When Sn2MoF8 (tin molybdenum fluoride) [P-1] is calculated with r2SCAN+U+rVV10, the electrons per atom (filled shells, F 2p) is 5.6 and the band centre from the valence band top (filled shells, F 2p) is -4.37 eV.
When VCaOSe2 [C2/m] is calculated with r2SCAN, the electrons per atom (filled shells, V 3d) is 3.4, the band centre from the Fermi level (filled shells, V 3d) is -2.38 eV, the electrons per atom (filled shells, O 2p) is 5.1, the band centre from the Fermi level (filled shells, O 2p) is -4.08 eV, the electrons per atom (filled shells, Se 4p) is 4.7 and the band centre from the Fermi level (filled shells, Se 4p) is -2.64 eV.
We ran r2SCAN+U+rVV10 on KTlFeBr5 (potassium thallium iron bromide) [C2/c] and found that its electrons per atom (filled shells, K 3p) is 6.0, its band centre from the valence band top (filled shells, K 3p) is -12.33 eV, its electrons per atom (filled shells, Tl 6s) is 2.0, its band centre from the valence band top (filled shells, Tl 6s) is -3.44 eV, its electrons per atom (filled shells, Tl 6p) is 0.8 and its electrons per atom (filled shells, Fe 3d) is 5.9.
When Pd6In2As (palladium indium arsenide) [P-62m] is calculated with r2SCAN, the electrons per atom (filled shells, Pd 4d) is 9.3, the band centre from the Fermi level (filled shells, Pd 4d) is -2.79 eV, the electrons per atom (filled shells, In 5s) is 1.1, the band centre from the Fermi level (filled shells, In 5s) is -6.11 eV, the electrons per atom (filled shells, In 5p) is 2.0 and the band centre from the Fermi level (filled shells, In 5p) is -3.22 eV.
We ran r2SCAN on the U-Au-Sn compound UAuSn [P63/mmc] and found that its electrons per atom (filled shells, Sn 5s) is 1.3, its band centre from the Fermi level (filled shells, Sn 5s) is -7.85 eV, its electrons per atom (filled shells, Sn 5p) is 2.9 and its band centre from the Fermi level (filled shells, Sn 5p) is -2.71 eV.
We ran r2SCAN+U+rVV10 on KLiMnBr6 (potassium lithium manganese bromide) [P312] and found that its electrons per atom (filled shells, K 3p) is 6.0, its band centre from the valence band top (filled shells, K 3p) is -12.06 eV, its electrons per atom (filled shells, Mn 3d) is 5.1, its band centre from the valence band top (filled shells, Mn 3d) is -3.96 eV, its electrons per atom (filled shells, Br 4p) is 5.5 and its band centre from the valence band top (filled shells, Br 4p) is -1.44 eV.
We ran r2SCAN on the Hf-Co-Ga compound HfCoGa2 [I4mm] and found that its electrons per atom (filled shells, Hf 5d) is 3.1, its band centre from the Fermi level (filled shells, Hf 5d) is -2.68 eV, its electrons per atom (filled shells, Co 3d) is 8.0, its band centre from the Fermi level (filled shells, Co 3d) is -1.64 eV, its electrons per atom (filled shells, Ga 4s) is 1.0 and its band centre from the Fermi level (filled shells, Ga 4s) is -7.08 eV.
When Ni4La2Ge3As [P4mm] is calculated with r2SCAN, the electrons per atom (filled shells, La 5d) is 2.3, the band centre from the Fermi level (filled shells, La 5d) is -2.75 eV, the electrons per atom (filled shells, La 4f) is 0.2, the band centre from the Fermi level (filled shells, La 4f) is -2.04 eV, the electrons per atom (filled shells, Ni 3d) is 8.9 and the band centre from the Fermi level (filled shells, Ni 3d) is -1.91 eV.